formula & symmetry & case & method & remark & result \\
\hline
monoclinic ZrO2 & P21/c & Co on Zr's site, charge +1, spin 2, about C1 symmetry & DD-PBE0 on HSE06 geometries & a lower, rearranged state exists; the ground state is unsure & net spin on all the Co atoms 2.54 electrons; net spin on all the O atoms 1.47 electrons; net spin on all the Zr atoms 0.00 electrons \\
cubic yttria & Ia$\bar{3}$, no. 206 & Co on the Y site, charge +2, spin 3, on the Y site with 6 O at a mean 2.28 Å, about C1 symmetry & DD-PBE0 on HSE06 geometries & a lower, rearranged state exists & net spin on all the Co atoms 3.33 electrons; net spin on all the O atoms 2.67 electrons; net spin on all the Y atoms 0.01 electrons \\